compound & case & theory & remark & change in ionisation energy from the bare film (from the bulk band edge, mean of both faces) [eV] \\
\hline
freestanding (011)-oriented ZrO2 thin film 8 cation layers thick, cut from the ferroelectric orthorhombic Pca2_1 phase & polar axis [001], HCl-covered surfaces (1 HCl/38 Å² each) & one-shot HSE06 on r2SCAN+rVV10 orbitals and geometries & not checked against measurements; the bare film is only metastable; it may have no barrier to the lower form; sensitive to the arrangement of H; only metastable & 2.07 \\
free-standing (100) slab of antipolar orthorhombic (Pbca) HfO2 with 6 cation layers & 3 adsorbed H2O per face per 26 Å² surface unit cell, indices based on a 10.0 × 5.2 × 5.0 Å unit cell & HSE06 on r2SCAN+rVV10 geometries & not checked against measurements; the bare film is only metastable; some molecules are loosely bound and turn easily; sensitive to the arrangement of H & -0.02 \\